crystal, symmetry, system, functional, result, experimental value
rhombohedral MgZnTi₂O₆, "R3, no. 146", under biaxial strain of -0.5% in the (0001) plane, PBE, lattice parameter a 5.083 angstrom; lattice parameter c 14.11 angstrom; ρ_calc 4.439 g/cm3; mean nearest-neighbour (NN) spacing 1.913 angstrom; shortest Zn nearest-neighbour distance 2.039 angstrom; maximum distance from Zn to its first-shell neighbors 2.257 angstrom, -
orthorhombic NbW, "Cmmm, no. 65", external pressure of 12 GPa, PBE, lattice parameter a 3.180 angstrom; b 4.485 angstrom; lattice parameter c 4.533 angstrom; ρ_calc 14.22 g/cm3; mean nearest-neighbour (NN) spacing 2.749 angstrom; shortest W nearest-neighbor distance 2.749 angstrom, -
tetragonal GeF₄, "I4/mmm, no. 139", external pressure of 2 GPa, r²SCAN+D3(BJ), lattice parameter a 3.752 angstrom; ρ_calc 4.623 g/cm3; mean nearest-neighbour (NN) spacing 1.773 angstrom; average nearest-neighbor distance at the 6-coordinate Ge site 1.819 angstrom, GeF4 (I-43m) at ambient pressure: density = 3.148 g/cm³ (solid)
TbFe6Sn4Ge2, P6/mmm, -, PBE, lattice parameter a 5.300 angstrom; lattice parameter c 8.742 angstrom, -
ilmenite MgSnO₃, -, -, LDA, lattice parameter a 5.234 angstrom; lattice parameter c 13.94 angstrom; ρ_calc 5.757 g/cm3; mean nearest-neighbour (NN) spacing 2.028 angstrom, "a = 5.25, c = 14.09 Å (ilmenite, X-ray diffraction)"
orthorhombic EuRe₆Fe₆, "Immm, no. 71", -, PBE+U, lattice parameter a 5.002 angstrom; b 8.796 angstrom; lattice parameter c 8.874 angstrom, -
Pb2ZrTiO6, I4mm, -, PBE, lattice parameter a 5.695 angstrom; lattice parameter c 8.654 angstrom; ρ_calc 7.686 g/cm3; mean nearest-neighbour (NN) spacing 2.050 angstrom; shortest Ti nearest-neighbour distance 1.798 angstrom; maximum distance from Ti to its first-shell neighbors 1.988 angstrom, -
Ni4GeSi3, Pm, +1% uniaxial strain along [010], PBEsol, lattice parameter a 5.114 angstrom; b 3.428 angstrom; lattice parameter c 5.545 angstrom; ρ_calc 6.690 g/cm3; mean nearest-neighbour (NN) spacing 2.278 angstrom; shortest Ge nearest-neighbour distance 2.323 angstrom, -
orthorhombic BaCeNCl₃, "Ima2, no. 46", under biaxial strain of +3.6% in the (001) plane, PBE, lattice parameter a 6.447 angstrom; b 7.083 angstrom; lattice parameter c 14.84 angstrom; ρ_calc 3.899 g/cm3; mean nearest-neighbour (NN) spacing 2.700 angstrom; shortest N nearest-neighbour distance 2.099 angstrom, -
2H-CuInO₂, -, +2% uniaxial strain parallel to [0001], PBEsol, lattice parameter a 3.284 angstrom; lattice parameter c 11.77 angstrom; ρ_calc 6.358 g/cm3; mean nearest-neighbour (NN) spacing 1.931 angstrom; shortest O nearest-neighbour distance 1.845 angstrom; maximum distance from O to its first-shell neighbors 1.845 angstrom, -
rhombohedral PbZnSiS₄, "R3m, no. 160", under biaxial strain of -1% in the (0001) plane, PBE+D3(BJ), lattice parameter a 3.511 angstrom; lattice parameter c 42.96 angstrom; ρ_calc 4.659 g/cm3; mean nearest-neighbour (NN) spacing 2.407 angstrom; shortest Zn nearest-neighbour distance 2.229 angstrom; maximum distance from Zn to its first-shell neighbors 2.452 angstrom, -
orthorhombic HfCo₅NiGe₆, "Cmm2, no. 35", external pressure of 5 GPa, r2SCAN, lattice parameter a 4.991 angstrom; b 8.575 angstrom; lattice parameter c 7.644 angstrom; ρ_calc 9.823 g/cm3; mean nearest-neighbour (NN) spacing 2.410 angstrom; shortest Hf nearest-neighbour distance 2.598 angstrom, -
cubic Ag₂NiSn, "Fm-3m, no. 225", external pressure of 6 GPa, PBEsol, lattice parameter a 6.296 angstrom; ρ_calc 10.46 g/cm3; mean nearest-neighbour (NN) spacing 2.726 angstrom; shortest Ag nearest-neighbour distance 2.726 angstrom; maximum distance from Ag to its first-shell neighbors 2.726 angstrom; volume change -4.388 %, -
MoSeTe, P3m1, -0.75% biaxial strain in the (0001) plane, rev-vdW-DF2, lattice parameter a 3.398 angstrom; lattice parameter c 27.26 angstrom; ρ_calc 7.374 g/cm3; mean nearest-neighbour (NN) spacing 2.622 angstrom; shortest Te nearest-neighbour distance 2.714 angstrom; maximum distance from Te to its first-shell neighbors 2.726 angstrom, -
monoclinic InSe, C2/m, at 1.5 GPa, PBE+D3(BJ), lattice parameter a 11.94 angstrom; b 4.120 angstrom; lattice parameter c 4.292 angstrom; ρ_calc 6.534 g/cm3; mean nearest-neighbour (NN) spacing 2.670 angstrom, "InSe (phase not stated) at ambient pressure: density = 5560 kg/m³, or 5.56 g/cm³"
monoclinic GeSi₃O₈, "C2/m, no. 12", under biaxial strain of +1% in the (100) plane, PBE, lattice parameter a 8.498 angstrom; b 5.554 angstrom; lattice parameter c 4.342 angstrom; ρ_calc 4.616 g/cm3; mean nearest-neighbour (NN) spacing 1.798 angstrom; shortest O nearest-neighbour distance 1.781 angstrom, -